Computed values

With HSE06 hybrid DFT, we obtain for tetragonal YRu2Zn2C (space group P4/mmm, no. 123) a C33 of 241.6 GPa, a C44 of 65.92 GPa and a Hill-averaged Poisson ratio of 0.267.
Calculations on the (110) surface of RbAuSeS2 (space group C2/c) (10.9 Å film) with DFT (PBEsol) yield an E_surf of 0.2 J m-2.
Calculations on trigonal NaCuTiF6 (space group P312, no. 149) with PBEsol+U yield a theoretical band gap Eg of 1.6 eV.
With HSE06 hybrid DFT, we obtain for neutral interstitial Cl in K2PtCl6-type rubidium hexachlorozirconate (36-atom supercell, referenced to the pure elements) (remark: doubtful: it includes the strain energy of another functional's geometry) a formation energy E_f of 1.6 eV.
Calculations on orthorhombic CaSn2O5 (space group Cmcm, no. 63) with HSE06 hybrid DFT yield a theoretical widest gap in the density of states around EF of 3.287 eV and a theoretical E_LUMO − E_HOMO of 3.287 eV.
With DFT (PBEsol), we obtain for hexagonal Sc2GeTe (space group P63/mmc, no. 194) (remark: without LO-TO splitting) a highest Γ-point phonon frequency of 265 1/cm.
With DFT-LDA, we obtain for O incorporated on the N sublattice in tetragonal LiUN2 (space group I41/amd, no. 141) (1 in every 16 substituted) (remark: doubtful: it includes the strain energy of another functional's geometry) a substitution energy of -2.5 eV.
With WC, we obtain for the (010) surface of Mg3Ag2Ga9 (space group C2/m) (9.6 Å film) a theoretical band gap Eg of 0.0 eV.
With DFT (PBEsol), we obtain for neutral interstitial S in rhombohedral HfZrCS (space group R3m, no. 160) (28-atom supercell) a near-Fermi-level density of states (DOS, window half-width ≈ 0.4 eV) of 0.230 states/eV per atom.
With optB86b-vdW, we obtain for monoclinic ordered Mg0.5Cd0.5Se0.5Te0.5 (space group Cc, no. 9) (remark: doubtful: it includes the strain energy of another functional's geometry) an enthalpy of formation of -0.8 eV/atom.
With HSE12s+SOC, we obtain for the (001) orthorhombic ScPtAl surface (space group Pnma, no. 62) (15.0 Å thick layer) a near-Fermi-level density of states (DOS, window half-width ≈ 0.2 eV) of 0.441 states/eV per atom.
With rev-vdW-DF2, we obtain for a neutral Pt-on-Al antisite in MgPt6Al (space group P4/mmm) (32-atom cell) a near-Fermi-level density of states (DOS, window half-width ≈ 0.4 eV) of 0.807 states/eV per atom.
Calculations on the (11-20) trigonal AgAuPdSn surface (space group P3m1, no. 156) (6.2 Å thick layer) with TM yield an electron work function of 4.4 eV.
Calculations on tetragonal Sc3ZnAl2 (space group P4/mmm, no. 123) with AM05 yield a near-Fermi-level density of states (DOS, window half-width ≈ 0.4 eV) of 0.583 states/eV per atom.
Calculations on Ge incorporated on the Si sublattice in hexagonal YCuSi (space group P63/mmc, no. 194) (1 in every 8 substituted) with DFT (PBEsol) yield a near-Fermi-level density of states (DOS, window half-width ≈ 0.4 eV) of 0.441 states/eV per atom.
With HSE06 hybrid DFT, we obtain for the (11-20) rhombohedral Ti3AgTe6 surface (space group R-3, no. 148) (6.6 Å thick layer) a near-Fermi-level density of states (DOS, window half-width ≈ 0.2 eV) of 0.458 states/eV per atom.